First-principles data

compound; symmetry; case; functional; remark; result
Co(C₂H₈N₂)(C₂O₄); P-1; -; r²SCAN+rVV10 and HSE06; -; "strongest infrared line 1641 cm-1; strongest infrared line's intensity 1606 km/mol; total infrared intensity 5738 km/mol; highest polar longitudinal frequency 3473 cm-1"
ordered Sr₀.₅Ca₁.₅Ge; Pmc2₁; electron transport; r²SCAN + SOC; The undoped crystal's own electrons and holes change the coefficient by 10 μV/K or more up to 10¹⁸ per cm³ at 900 K, and the second set's often at heavier doping and lower temperature too. Those values hang on the gap, and on giving electrons and holes the same relaxation time. r2SCAN usually makes a gap too narrow. HSE06 gives these bands a gap of 0.81 eV; "highest power factor over relaxation time (300 K) 6.5 ×10¹⁰ W/(m K² s); highest power factor over relaxation time (600 K) 22 ×10¹⁰ W/(m K² s); highest power factor over relaxation time (900 K) 37 ×10¹⁰ W/(m K² s)"